According to rev-vdW-DF2, CClF3 (Cmc21) has a density of 2.10 g/cm3 and an energy above the lowest-energy combination of other phases of 17 meV per atom. According to r²SCANh, Sr(N3)2 (No. 70) (remark: without LO-TO splitting) has a highest-frequency Γ mode without LO–TO splitting of 2209 cm⁻¹. At the r²SCAN+rVV10 level, CsSbO3 (No. 227) shows a computed band-gap energy of 1.05 eV. According to r2SCAN meta-GGA, Cu2ZrSe2S (C2/m) has a formation energy of -0.95 eV/atom.